Simulation summary

Within HISS + one-dimensional multiphonon theory with HSE06 coupling, C on N's site next to a vacancy of N in β-Si3N4 (space group P63/m) (on the N site with 3 Si neighbours at a mean 1.74 Å and the N site with 3 Si neighbours at a mean 1.74 Å, net spin 1 μB at charge -1 and 0 μB at charge -2, in a metastable form at charge -1) (remark: the pair isn't bound at some charges; depends on where the coupling is taken; such values missed their lab check badly, and real capture can be far faster) is found to have a direct MPE electron capture cross section at 300 K (initial charge -1) of 3.1e-22 cm². diffusion of O along the (11-23)[1-100] symmetric tilt GB in hcp Ru was studied in r²SCAN (remark: this method missed its lab check), where its ΔE_seg (reference: most stable solute site in bulk Ru, negative = segregation favored) equals -1.72 eV. A Ga atom (bonded to 4 O; 2.50 Å from the defect) at interstitial H (charge -1; as a hydroxyl; nearest metals Ga at 2.4 Å, Ga at 2.4 Å, Ga at 2.5 Å, In at 2.6 Å and Ga at 3.1 Å) in amorphous ternary oxide containing indium and gallium in a mole ratio of 1 to 2 was studied in LAK on r²SCAN geometries (remark: such values missed their lab check; a learned potential made the glass; metals trap two of the electrons, and in HSE06 such forms are almost never as stable as charge +1; includes a lasting rearrangement of the glass), where its NQCC C_Q for Ga-71 equals 14.0 MHz. An O atom (bonded to 2 In and 1 Zn; 3.04 Å from the defect) at interstitial H (charge -1; as H on metal; nearest metals In at 1.8 Å, Ga at 2.2 Å, Zn at 2.6 Å, Zn at 2.7 Å and Ga at 2.9 Å) in In-Ga-Zn oxide (amorphous, 5:1:6 metal atomic ratio) was studied in HSE06 on r²SCAN geometries (remark: such values missed their lab check; a learned potential made the glass; usually not the lowest form at this charge; the sign means little, as η is near 1), where its nuclear quadrupole coupling constant C_Q of ¹⁷O equals 3.95 MHz. Within rev-vdW-DF2//r²SCAN+rVV10, the removal of one surface atom as SiF4(g) on rearranged form of α-cristobalite SiO2(101) with NH2, after replacing 4.9 NH2 per nm² by F (1.63 nm² cell) (remark: not checked against measurements; a rebuilt layer, which a real surface needn't reach; an upper bound; the surface is metastable, as it has a lower form) is found to have a removal energy of the most easily removed site found, with surface species providing any ligands of 6.99 eV. layered hexagonal GaN co-doped with 8.33 cat% Zn and 8.33 cat% Hf, held flat (epitaxially strained to the (0001) plane of the wurtzite phase at -2% biaxial strain, single Ga40Zn4Hf4N48 SQS) was studied in HSE06 on r²SCAN+rVV10 geometries (remark: not checked against measurements), where its ΔE relative to the wurtzite film equals 555.1 meV per formula unit. Within PBE0-D3(BJ)/SMD//B3LYP-D4, the aqueous cleavage of the Ge-N bond of GeF3-NH2 (a cluster model of the oxidised surface of a nitride of Ge) by HF (3 further explicit waters, etchant at 1 mol/L, associative path) (remark: this method missed its lab check; no saddle was found, so a constrained structure stands in for it) is found to have a relative Gibbs free energy of TS1 (Ge-F bond forming and 2 H transfers, 25 °C, separated reactants set to zero) of 28.5 kJ mol⁻¹. H2O* dissociation to OH* and H* on Rh(111) with 1.9 preadsorbed methylcyclopentadienyl groups per nm² (in-plane cell area 1.57 nm²) was studied in harmonic transition-state theory on rev-vdW-DF2 (remark: this method missed its lab check on clean surfaces' barriers), where its decadic logarithm of the forward rate coefficient in s⁻¹ at 200 °C equals 5.4, its decadic logarithm of the forward rate coefficient in s⁻¹ at 300 °C equals 6.5, its decadic logarithm of the forward rate coefficient in s⁻¹ at 400 °C equals 7.2, its log₁₀(k_−1/s⁻¹), reverse step, per site with θ = 1 for each reacting adsorbate, T = 300 °C equals 6.8 and its decadic logarithm of the reactive sticking coefficient at 300 °C in the absence of blocking by the layer equals -4.2. Within DD-PBE0 on HSE06 geometries, Ir incorporated on the Al sublattice in alpha-Al2O3 (space group #167) (charge -3, spin 1/2, about C1 symmetry, nucleus: Al with 6 O at 1.84 to 1.97 Å, 4.44 Å from the atom with the most spin) (remark: this charge is never the stable one) is found to have a ²⁷Al quadrupolar coupling constant of -2.23 MHz and a spin density integrated over the atom's Voronoi cell of 0.006 electrons. Within rev-vdW-DF2, cyclo[CH2CH2CH2CH2CH] adsorbed on Si/Ti-terminated C54-TiSi2(131) (axes a < b < c) is found to have a shortest C–Si bond length between adsorbate and surface of 1.97 Å, a shortest H–Ti bond length between adsorbate and surface of 2.04 Å and a maximum C-C bond length within the adsorbate of 1.55 Å. cyclo[CCH2CH2CHCHCH2CH2CH] adsorbed on Ir(211) precovered with 3.7 O per nm² (1.09 nm² cell) was studied in RPBE//rev-vdW-DF2 (remark: the same calculation in rev-vdW-DF2 missed its lab check on clean surfaces), where its energy of formation from CH4(g) and H2(g) equals 9.41 eV and its ΔΔE_ads vs. clean surface (positive = weaker binding) equals 1.26 eV. Ir on Ti's site in tetragonal SrTiO3 (space group I4/mcm) (charge 0, spin 1/2, about C1 symmetry, nucleus: O with 1 Ir at 1.96 Å, 1 Ti at 1.99 Å and 2 Sr at 2.67 Å, 1.96 Å from the atom with the most spin) was studied in PBEsol on HSE06 geometries (remark: some of the distortion may be the host's own), where its isotropic part of the ¹⁷O hyperfine tensor equals -2.42 MHz, its ¹⁷O anisotropic HFCC A_aniso (A∥ = A_iso + 2A_aniso) equals -13.9 MHz, its eQV_zz/h at the ¹⁷O nucleus equals -4.73 MHz and its spin density integrated over the atom's Voronoi cell equals 0.095 electrons.